Crystal & Symmetry & System & Theory & Calculated band-gap energy [eV] & measured \\
\hline
AlPO4 & I-4 & +2.4% uniaxial strain along [110], other dimensions held & HSE06@PBE & 7.5 & unstrained AlPO4 (phase not stated): optical gap 8.1 eV \\
In$_2$AlBN$_4$ & P3m1 & at 8 GPa & HSE06@PBE & 1.9 & - \\